SrAg<sub>2</sub>Ga (R-3m) / PET-OMAD-S (machine-learned potential) / softest optical mode frequency at q = 0 (negative if unstable) 33.63 cm^-1
Pt<sub>6</sub>SnPb<sub>5</sub> (R32) / PBEsol / electronic DOS in a window of about ±0.4 eV centered on the Fermi energy 0.442 states/eV per atom / modulus of rigidity (Hill average) 34.35 GPa / Young's modulus E in the Hill approximation 93.91 GPa / highest Gamma-point phonon wavenumber of the calculated cell 172.7 cm^-1 / formation energy referenced to the P63/mmc phases of PtSn and PtPb 0.836 meV/atom / ν<sub>H</sub> 0.367
ordered LiCaBr<sub>2.5</sub>Cl<sub>0.5</sub> (P1) / PBEsol / average electron effective mass 0.34 m_0
SiGeS2Se2 (P21) / r²SCAN+D3(BJ) / average bond length from Si to its 4 closest atoms 2.207 Å / average bond length from Ge to its 4 closest atoms 2.297 Å
Hf2ZnN (R-3m) / r²SCAN+D3(BJ)-ATM / cell volume per atom 15 Å3/atom
TaW<sub>2</sub>Mo<sub>3</sub> (P4/mmm) / PBEsol / electronic DOS in a window of about ±0.2 eV centered on the Fermi energy 0.483 states/eV per atom / modulus of rigidity (Hill average) 133.7 GPa / Young's modulus E in the Hill approximation 346.6 GPa / single-crystal elastic constant C11 509.3 GPa / single-crystal elastic constant C12 178.0 GPa / single-crystal elastic constant C13 169.7 GPa
Ba<sub>4</sub>AgAu<sub>3</sub>Sb<sub>4</sub> (C2) / r2SCAN / average bond length from Ag to its 3 closest atoms 2.766 Å / average bond length from Au to its 3 closest atoms 2.759 Å
Sc<sub>3</sub>GeSe<sub>2</sub> (Immm), -3% axial strain in the [100] direction / r2SCAN / electronic DOS in a window of about ±0.2 eV centered on the Fermi energy 0.327 states/eV per atom / E(ε) − E(0) 7.515 meV/atom / applied uniaxial stress (σ > 0 for tension) -3.881 GPa
FrK<sub>2</sub>I<sub>2</sub>Br (Cm) / PET-MAD-S 1.6 (machine-learned potential) / softest optical mode frequency at q = 0 (negative if unstable) 22.74 cm^-1
hexagonal Ag1 As2 Ca2 Cu1 (P-6m2) / MS1 / enthalpy of formation -0.8 eV per atom
LiFeF<sub>6</sub> (P312), at the lattice parameters of LiRuF<sub>6</sub> / DD-PBE0 / largest single-site spin moment (m<sub>max</sub>) 2.875 μ_B
CaNiAg<sub>4</sub> (P-6m2) / PBEsol / cell volume per atom 19 Å3/atom
ordered CdSe<sub>0.125</sub>Te<sub>0.875</sub> (P-4m2) / Stillinger-Weber (force field) / cell volume per atom 33 Å3/atom
Ba6NaCd2In3 (Immm) / HISS / calculated band-gap energy 0.0 eV
TiW<sub>2</sub>C<sub>2</sub> (Immm) / r2SCAN (remark: without LO-TO splitting) / highest Γ-point phonon frequency 705 cm^-1
Sn5Ge4Si3 (Cm) / PET-OMat-S (machine-learned potential) / modulus of rigidity (Hill average) 29.11 GPa / Young's modulus E in the Hill approximation 72.87 GPa / ν<sub>H</sub> 0.252 / Vickers hardness H<sub>V</sub> from an empirical formula 4.395 GPa / longitudinal acoustic velocity (polycrystalline average) 4.274 km/s / isotropic aggregate V<sub>S</sub> 2.462 km/s
Cd3ZnSe2Te2 (Amm2) / PBEsol / isotropic aggregate V<sub>S</sub> 1.692 km/s / θ<sub>D</sub>^el 183.2 K
Zr2HfC2N (P-3m1), on the lattice of Zr2NbC2N / r2SCAN / c-axis resistivity scaling figure of merit (ρ<sub>0λ</sub>) 22.04 10⁻¹⁶ Ω m²
IrPtAl<sub>2</sub> (Cmmm) / N12 / calculated band-gap energy 0.0 eV
tin(IV) oxide (P3<sub>2</sub>21) / r²SCAN+D3(BJ)-ATM / highest Gamma-point phonon wavenumber of the calculated cell 786.4 cm^-1
Na<sub>2</sub>GeMoN<sub>4</sub> (I-4) / r2SCAN / enthalpy of formation -0.5 eV per atom
ZrTi3Au4Al4 (C2/m) / r2SCAN / enthalpy of formation -0.6 eV per atom
IrGaGe (F-43m) / LDA / electronic DOS in a window of about ±0.2 eV centered on the Fermi energy 0.555 states/eV per atom / average Fermi velocity 6.900 10⁵ m/s / modulus of rigidity (Hill average) 18.33 GPa / Young's modulus E in the Hill approximation 52.95 GPa / single-crystal elastic constant C11 178.6 GPa / single-crystal elastic constant C12 148.0 GPa
HfSc<sub>3</sub>In<sub>4</sub> (I4/mmm) / r2SCAN / calculated density 7.301 g/cm^3 / average distance from each atom to its closest neighbor 3.120 Å / unit-cell parameter a 6.389 Å / cell parameter along the c axis 8.609 Å / mean bond length between the Hf site and its 12 nearest neighbours 3.145 Å